[HSE06] cesium rubidium technetium oxide (Cs2RbTcO4) in I-42m (remark: doubtful: the cell and its end members may not have kept one structure): mixing energy relative to Cs3TcO4 and Rb3TcO4 in the I-42m structure = 13.01 meV atom⁻¹